With SCAN, we obtain for HfNiBi (No. 216) a calculated VBM–CBM gap of 0.00 eV.
With LDA, we obtain for Hf2Pt2GeSn (No. 160) a calculated VBM–CBM gap of 0.97 eV.